formula & space group & functional & remark & energy of mixing ΔE$_{mix}$ (reference states: NiFe and NiMn, both in space group P4/mmm) [meV/atom] \\
\hline
Ni$_2$MnFe & P4/mmm & DFT (PBEsol) & doubtful: the cell and its end members may not have kept one structure & 19.90 \\